Computed values

Q: What does SCAN give for tetragonal BiOI (space group P4/nmm)?
A: The formation energy per atom is -0.9 eV/atom.